Be3Hg2ZnTe6 in P3m1; DFT-PBE; formation enthalpy -0.24 eV atom⁻¹
PdAuGe$_2$ in #31; DFT-PBE; formation enthalpy -0.18 eV atom⁻¹